## Ti2W3, (0001) film, about 9 Å thick ({111} on the underlying cubic axes), with Ta for the outermost Ti
DFT-HSE06 results
calculated energy gap: 0.00 eV

## monoclinic Sr4Ni2AgAuAl8 in No. 8
DFT-HSE06 results
calculated energy gap: 0.00 eV